DFT results

At the HSE06 ΔSCF on r2SCAN+rVV10 geometries level, a C atom (in CH3; bonded to 3 H, and to Ga of the surface) of reacted GaMe3 (split into C2H6Ga (on O) and CH3 (on Ga)) on bare amorphous InGaZnO4 (coverage 0.86 per nm²) (remark: its lab check passed, but had no case like this; one small patch, and a learned potential made the glass; other products may be lower) shows a C 1s binding energy (referenced to the vacuum level of the adsorbate-free surface, calibrated to one measured line) of 289.10 eV. At the r2SCAN level, silicon on the nitrogen site adjacent to a hydrogen interstitial (Si_N–H_i) in beta-Si3N4 [P6_3/m, No. 176] (lowest-energy configuration for each charge state) (remark: not checked against measurements) shows an algebraically smallest eigenvalue of Pij, the elastic dipole tensor, in the 0 charge state (positive if the crystal expands) of 12.6 eV, a P2 (q = 0), elastic dipole tensor eigenvalue with P1 ≤ P2 ≤ P3 (positive for expansion) of 28.0 eV and a largest eigenvalue of the defect force-dipole tensor at charge 0 (positive when the defect expands the lattice) of 33.6 eV. According to RPBE//rev-vdW-DF2, the reaction AlH(EtCp)* → Al(EtCp)* + H* on Al/Ir-terminated IrAl(110) (remark: DFT didn't follow the whole path) has an ETS − EIS, with the adsorbed reactant as initial state of 0.70 eV. According to HSE06 on r2SCAN+rVV10 geometries, the polar Pca2₁ phase of HfO2 with 18.8 cat.% Er and compensating vacancies on 4.69% of O sites (0 GPa, Hf26Er6O61 quasirandom supercell, single configuration) (remark: not checked against measurements; the polar phase is strongly distorted; 4f levels left out) has a computed bandgap (counting any defect levels) of 5.56 eV.